Simulation summary

Bi₂WO₆ (BWO) (No. 41), under biaxial strain of -4.5% in the (001) plane, other dimensions fixed / HSE06 / computed band-gap energy 3.01 eV
Al₂TeO₆ (No. 162), -1.5% (112̄0) biaxial strain / HSE03 / computed band-gap energy 3.71 eV
TaTi2S2Se4 (Cm) / PBEsol+DMFT / computed band-gap energy 0.00 eV
LaZnSb (P63/mmc) / r2SCAN / computed band-gap energy 0.00 eV